First-principles data

Compound, Symmetry, System, Functional, Remark, Result
CH2OH adsorbed on a (111) iridium surface already carrying 1.9 acetylacetonate groups per square nanometer, -, "1.61 nm² cell, acac: acetylacetonate", RPBE//rev-vdW-DF2, the same calculation in rev-vdW-DF2 missed its lab check on clean surfaces, "formation energy relative to CH4(g), H2O(g) and H2(g) 1.64 eV"
near-interface V_As plus O for Al2O3 on Ga-terminated GaAs(001), -, "1.7 Å beneath interface 1 in GaAs, upper cation-terminated (001) GaAs–Al2O3 interface", HISS, one site in one model; the defect moves or rebonds away from this site; includes a wider rearrangement of the stack; not checked against measurements, "E_b(O) at constant q = 0 (vs. free O atom, E_b > 0 means bound) 5.68 eV"
β-Ga2O3, C2/m, "N on O's site next to S on O's site, charge 0, spin 1/2, on the O site with 3 Ga at a mean 1.91 Å and the O site with 3 Ga at a mean 1.87 Å, about C1 symmetry, nucleus: Ga with 4 O at 1.83 to 1.86 Å, 3.29 Å from the atom with the most spin", r2SCAN on HSE06 geometries, this charge is never the stable one; the isotropic part lacks core polarization; in a test radical the isotropic part was over 25% off the all-electron value, A_iso(⁶⁹Ga) -9.89 MHz; ⁶⁹Ga anisotropic hyperfine parameter b (A∥ = a + 2b) 0.43 MHz
pristine W(110), -, "surface W atom (bonded to 10 W, and to S of the adsorbate; level with the adsorbate-free surface's top heavy atom; one of 2 alike) beside intact adsorbed BuSH, adsorbate coverage of 0.88 per nm²", PBEsol ΔSCF on r2SCAN+rVV10 geometries, "its lab check passed, but had no case like this; at best metastable, as a reacted form is lower", W 4f7/2 core-level binding energy relative to E_F (calibrated against one experimental peak) 31.18 eV; W 4f7/2 BE shift from the substrate signal -0.21 eV
the sublimation 1/2 In2(C2H6NO)2(Et)4(s) → InC6H16NO(g) (C2H6NO has SMILES NCC[O-]), -, "molecular crystal, space group P21/c, 2 formula units per primitive cell, hypothetical packing copied from the Al analogue", rev-vdW-DF2, "this method missed its lab check on differences between like compounds; probably too high, as the crystal has no thermal expansion or disorder", molar entropy of sublimation at T = 298 K and p = 1 bar 218 J/(mol K)
"indium zinc oxide (amorphous, 5 In per 1 Zn)", -, "In atom (bonded to 6 O at 2.12 to 2.29 Å), quenched structure 4, no defects", r2SCAN with semicore states, "such values missed their lab check, which had only other elements; a learned potential made the glass", quadrupole coupling constant C_Q of ¹¹⁵In 173 MHz
reaction 2 Ru(Me-amd)2(CO)2(g) + 6 SiH3Cl(g) → Ru2Si3(s) + 4 CH3NCCH2(g) + 3 SiCl2(g) + 4 HCN(g) + 4 CO(g) + 15 H2(g), -, "Me-amd: N,N'-dimethylacetamidinate", optB88-vdW//rev-vdW-DF2, "this method missed its lab check, putting depositions too far uphill", "electronic energy of reaction 18.51 eV; free energy change of the reaction at 200 °C, 1 bar of each gas 1.54 eV; free energy change of the reaction at 300 °C, 1 bar of each gas -1.45 eV; free energy change of the reaction at 400 °C, 1 bar of each gas -4.46 eV"
HfZrO4, Pc, "Al on Hf's site next to Ti on Hf's site, polar orthorhombic phase, Hf and Zr in alternate (001) planes, charge -2, spin 1/2, about C1 symmetry, nucleus: O with 2 Zr at 2.09 to 2.22 Å, 1 Al at 2.10 Å and 1 Ti at 2.12 Å, 2.12 Å from the atom with the most spin", PBEsol on HSE06 geometries, -, "¹⁷O A_iso 2.98 MHz; axial component of the ¹⁷O hyperfine tensor, (A∥ − A_iso)/2 -2.26 MHz; Voronoi atomic spin population ρ 0.018 electrons"
gaseous Ta(OH)4, -, name: tetrahydroxotantalum, binary-encounter-Bethe (BEB) theory on G0W0 levels//ωB97X-D3(BJ), not checked against measurements, total electron-impact ionization cross section at 8 eV 0.192 Å²; total electron-impact ionization cross section at 10 eV 0.470 Å²; total electron-impact ionization cross section at 12 eV 0.786 Å²; total electron-impact ionization cross section at 15 eV 2.27 Å²; total electron-impact ionization cross section at 20 eV 5.00 Å²; total electron-impact ionization cross section at 30 eV 8.86 Å²
amorphous SiO2 with a surface F coverage of 4.1 nm⁻², -, "etch step (*O)2SiF2 + H2O(g) → (*O)SiF2(OH) + *OH (H2O breaking the Si-O back bond; once the site has reacted with 1 HF), cleavage of the 1.60 Å bond of the Si initially coordinated by F at 1.56 and 1.57 Å and O at 1.60 and 1.60 Å, cell area 1.45 nm²", transition-state theory on RPBE//r2SCAN+rVV10, "r2SCAN+rVV10 missed its lab check on barriers; one patch of a glass that a learned potential made; one site of one small amorphous model; the surface is metastable, as it has a lower form", "base-10 logarithm of the reaction rate in s⁻¹ per unoccupied site, starting from the gaseous reactant at 1 Torr and 25 °C -16.3; base-10 logarithm of the reaction rate in s⁻¹ per unoccupied site, starting from the gaseous reactant at 1 Torr and 250 °C -8.5; base-10 logarithm of the reaction rate in s⁻¹ per unoccupied site, starting from the gaseous reactant at 1 Torr and 600 °C -4.2"
amorphous-state HfF4, -, "ligand transfer F* + HI → I* + HF, which hands I to a top Hf atom (originally bonded to 6 F), lateral cell area of 1.39 nm²", transition-state theory on rev-vdW-DF2//r2SCAN+rVV10, r2SCAN+rVV10 missed its lab check on barriers; one site of one small amorphous model; the products lie above the transition state, "log10 of the rate per vacant site in s⁻¹ for barrier crossing from the gas phase, 1 Torr and 150 °C -0.8; log10 of the rate per vacant site in s⁻¹ for barrier crossing from the gas phase, 1 Torr and 250 °C -0.3; log10 of the rate per vacant site in s⁻¹ for barrier crossing from the gas phase, 1 Torr and 350 °C 0.1; log10 of the rate constant (s⁻¹) from the adsorbed state at 150 °C 6.3; log10 of the rate constant (s⁻¹) from the adsorbed state at 250 °C 7.5; log10 of the rate constant (s⁻¹) from the adsorbed state at 350 °C 8.3"
gas-phase dissociative electron attachment e⁻ + CoCp(CO)(py) → CoCp(py)⁻ + CO, -, py: pyridine, r2SCAN-D4//ωB97X-D3(BJ), not checked against measurements; a ground state's spin is unsure, 0 K thermochemical threshold energy 0.78 eV
a C vacancy near the interface of nitrided SiO2 on the polar faces of 4H-SiC, -, "0.8 Å into the 4H-SiC from interface 2, the C face, (000-1), of 4H-SiC against nitrided SiO2, at a site bonded to 1 O + 3 Si", HISS, one site in one model; the defect moves or rebonds away from this site; the same calculation in HSE06 missed its lab check, "spacing of the (q/q−1) and (q+1/q) charge transition levels, U_eff = ε(q/q−1) − ε(q+1/q), at q = +1 -0.29 eV"
non-crystalline In–Ga–Zn oxide with [In]:[Ga]:[Zn] = 1:1:4, -, "Zn atom (bonded to 4 O and 1 H; to 4 O without the defect; 1.89 Å from the defect) at an O vacancy with one H 2.1 Å away (charge -1; as H on metal; the missing O was bonded to 1 Ga and 2 Zn; the metals nearest to the vacant site are Ga at 1.5 Å, Zn at 1.6 Å, Zn at 1.9 Å, Ga at 3.3 Å and Zn at 3.4 Å)", r2SCAN, "such values missed their lab check; a learned potential made the glass; it may ionize in a larger cell; metals trap two of the electrons, and in HSE06 such forms are almost never as stable as charge +1", ⁶⁷Zn quadrupole coupling C_Q (eQV_zz/h) 17.7 MHz; asymmetry parameter η of the electric field gradient tensor 0.40
gaseous SbH(tBu)2, -, name: bis(tert-butyl)hydridoantimony, G0W0@ωB97X-D3(BJ)//ωB97X-D3(BJ), not checked against measurements, "IE of occupied level 8, numbered from the top with degenerate levels merged 13.9 eV; IE of occupied level 9, numbered from the top with degenerate levels merged 14.4 eV; IE of occupied level 10, numbered from the top with degenerate levels merged 14.9 eV; IE of occupied level 11, numbered from the top with degenerate levels merged 15.2 eV; IE of occupied level 12, numbered from the top with degenerate levels merged 15.5 eV; IE of occupied level 13, numbered from the top with degenerate levels merged 17.0 eV"
β-Si3N4(0001) slab capped with 6.0 NH2/nm² and 6.0 NH/nm², -, "etch step (*N)2(*NH)SiCl + HF(g) → (*N)(*NH)SiClF + *NH (HF breaking the Si-N back bond (to *N)), periodic slab with a lateral area of 1.50 nm²", HSE06-D3(BJ)//r2SCAN+rVV10, not checked against measurements, "adsorption energy E_ads before reaction (negative = exothermic) -0.76 eV; product energy relative to the separated reactants 0.29 eV; ΔE_rxn (separated reactants → product, best site found) 0.01 eV"
otherwise bare GaSb(110), -, "reaction AsH2* → AsH* + H* (decomposition of an adsorbed fragment; the group's H moves to a surface Sb atom that is three or more bonds from its site, and its As atom bonds to a surface Ga atom that is two bonds from its site) at two bonded surface atoms (Ga-AsH2 and Sb-H), 1.58 nm² slab cell", transition-state theory on r2SCAN+rVV10, this method missed its lab check on barriers; the surface rearranged as it relaxed, base-10 logarithm of the barrier-crossing rate constant in s⁻¹ at 400 °C 0.8; base-10 logarithm of the barrier-crossing rate constant in s⁻¹ at 550 °C 2.8; base-10 logarithm of the barrier-crossing rate constant in s⁻¹ at 700 °C 4.3
Ti5Si3, "P63/mcm, no. 193", "structure type Mn5Si3, tensile axis ∥ [0001], other σ_ij = 0", PBEsol, not checked against measurements; in r2SCAN an instability sets in before the peak, engineering tensile strain at peak stress 22.5 %
monoclinic ZrO2, "P21/c, no. 14", "chlorine–calcium defect pair (ClO–CaZr), charge -2, spin 1/2, on the O site with 3 Zr at a mean 2.09 Å, about C1 symmetry, nucleus: Zr with 7 O at 2.06 to 2.29 Å, 5.56 Å from the atom with the most spin", r2SCAN on HSE06 geometries, "hardly checked against measurements for such a metal; the orbital term is left out, and may be large; the isotropic part lacks core polarization; in a test radical the isotropic part was over 25% off the all-electron value", axial hyperfine parameter b of ⁹¹Zr (defined by A∥ = a + 2b) 0.37 MHz
amorphous In-Ga-Zn oxide (In:Ga:Zn = 1:3:6), -, "O atom (bonded to 2 Ga and 2 Zn; 3.44 Å from the defect) at an O vacancy holding one H (charge +1; as H on metal; the missing O was bonded to 1 Ga and 3 Zn; nearest metals Zn at 1.6 Å, Ga at 2.3 Å, Zn at 2.5 Å, Ga at 3.0 Å and Zn at 3.2 Å)", HSE06 on r2SCAN geometries, such values missed their lab check; a learned potential made the glass, C_Q(¹⁷O) 3.75 MHz
SiC, "F-43m, no. 216", "Al_Si at the C core of the 90° Shockley partial dislocation, Burgers vector 1/6⟨112⟩, line along ⟨110⟩, glide plane (111), core structure: glide set, with the double-period reconstruction, one defect per 12.3 Å of line", HSE06 on r2SCAN geometries, the same calculation in r2SCAN missed its lab check in Si, "dislocation binding energy of the defect with charge -1, positive if attractive 0.51 eV"
the reaction Ru(C2H5)Cp(CO)2* → RuCp(CO)2* + C2H5* on Ru(0001) precovered with 5.0 C2H5 per nm², -, 1.59 nm² cell, harmonic transition-state theory on r2SCAN+rVV10//rev-vdW-DF2, "the same calculation in rev-vdW-DF2 missed its lab check on clean surfaces' barriers; the layer rearranges into a higher form than its reference, and a lower one may exist; the search may have missed a lower arrangement of the layer; may be too fast, as any rise to the separated fragments isn't counted", log10 of the forward rate coefficient in s⁻¹ at 200 °C 6.9; log10 of the forward rate coefficient in s⁻¹ at 300 °C 8.2; log10 of the forward rate coefficient in s⁻¹ at 400 °C 9.1
gaseous FeCl2(CO)3, -, name: tricarbonyldichloroiron, binary-encounter-Bethe (BEB) theory on G0W0 levels//ωB97X-D3(BJ), not checked against measurements; a ground state's spin is unsure, Maxwell-averaged electron ionisation rate coefficient ⟨σv⟩ at T_e = 2 eV 4e-16 m³/s; Maxwell-averaged electron ionisation rate coefficient ⟨σv⟩ at T_e = 3 eV 3.3e-15 m³/s; Maxwell-averaged electron ionisation rate coefficient ⟨σv⟩ at T_e = 5 eV 2.2e-14 m³/s; Maxwell-averaged electron ionisation rate coefficient ⟨σv⟩ at T_e = 10 eV 1.2e-13 m³/s
B diffusion in bulk Cu, -, -, RPBE, the same calculation in r2SCAN missed its lab check, Q (formation + migration) 0.88 eV